DFT results

LaScIr4 (F-43m) by GGA-PBEsol -> electronic DOS in a window of about ±0.2 eV centered on the Fermi energy 0.623 states/eV per atom